DFT results

At the DFT-r2SCAN level, Mg incorporated on the Si sublattice neighboring Mg incorporated on the Si sublattice in 4H-silicon carbide (in its lowest form at each charge) (remark: the spin is unsure; not checked against measurements) shows a relaxation volume ΔV_rel of the +1 charge state, Fermi energy at the valence band edge of 14.9 Å³, a relaxation volume at charge +1, Fermi level at the bottom of the conduction band of 15.2 Å³, a linear strain dependence of the formation energy under in-plane biaxial tension on (001), defect charge +1, Fermi level pinned at the valence band edge of -404 meV/%, a lowest slope of formation energy vs. tensile strain among defect orientations, uniaxial stress along [100], charge +1, Fermi level at the valence band maximum of -164 meV/% and a formation energy change per unit tensile strain under [100] uniaxial stress, highest value over orientations, q = +1, E_F at the valence band maximum of -156 meV/%.
At the DD-r2SCAN level, La on Hf's site next to a vacancy of O in monoclinic HfO2 [P21/c] (in its lowest form at each charge) (remark: not checked against measurements) shows a defect relaxation volume for q = 0 of 7.7 Å³.